[PET-OMat-S (machine-learned potential)] NiPd₅Ge₃ (Amm2): ΔH_f = -0.49 eV atom⁻¹
[PET-MAD-S 1.6 (machine-learned potential)] Nb₄TaZrN₆ (P3m1): ΔH_f = -1.43 eV atom⁻¹